Simulation summary

amorphous SiO$_2$ surface bearing 4.1 OH groups per nm², reaction MoF6 → MoF5* + F* at a full inhibitor layer of acetylacetone (enol) (bound by Hacac → C5H7O2* + H*; 0.7 per nm²), 1.45 nm² supercell by HSE06-D3(BJ)//r2SCAN+rVV10 (remark: not checked against measurements; a product has no bond to the surface, and might desorb; one patch of a glass that a learned potential made; the slab has a lower form) → energy of the adsorbed products relative to the separated reactants -1.33 eV
reaction Mo(N(CH3)2)* → Mo(CH3NCH2)* + H* on Si-terminated Mo5Si3(110) by rev-vdW-DF2 (remark: this method puts whole depositions too far uphill) → reaction energy with each species adsorbed separately 0.07 eV
reaction Rh(C2H4)2(Cp)* → Rh(C2H4)2* + (Cp)* on Rh(111) by rev-vdW-DF2 (remark: this method puts whole depositions too far uphill) → reaction energy with each species adsorbed separately -1.89 eV
the reaction Ti(CH3)2* → Ti(CH2)(CH3)* + H* on Si-terminated TiSi(210) (axes b < c < a) by rev-vdW-DF2 (remark: this method puts whole depositions too far uphill) → reaction energy with each species adsorbed separately 0.33 eV